According to r2SCAN ΔSCF, an O atom (of a hydroxyl; neighbours Ga at 1.85 Å (which has 4 O), Ga at 2.10 Å (5 O), In at 2.37 Å (5 O); H at 1.014 Å; 1.01 Å from the defect) at interstitial H (charge -1; as a hydroxyl; nearest metals Ga at 2.2 Å, Ga at 2.7 Å, Ga at 2.7 Å, Ga at 2.8 Å and In at 3.0 Å) in amorphous 1:4:1 indium-gallium-zinc oxide (remark: a learned potential made the glass; metals trap two of the electrons, and in HSE06 such forms are almost never as stable as charge +1; includes a lasting rearrangement of the glass; without the cell's charged background, about 0.2 eV higher per unit of positive charge) has an O 1s XPS binding energy shift vs. the mean over O atoms in the defect-free film of 0.55 eV.